Calculated properties

crystal & symmetry & theory & mean distance from the Te site to its 2 nearest neighbours [Å] \\
\hline
Se$_3$Te$_2$ & Cc & rev-vdW-DF2 & 2.593 \\
C$_{28}$H$_{10}$F$_8$Te$_4$ & P2$_1$/c & HSE06+D3 & 2.065 \\
C26H20N2O4Te4 & C2/c & rVV10 & 2.103 \\
AuNaTe$_2$ & C2/m & DFT (PBEsol) & 2.676 \\
ordered In$_{0.5}$Al$_{0.5}$Te & Cm & r2SCAN meta-GGA & 2.637 \\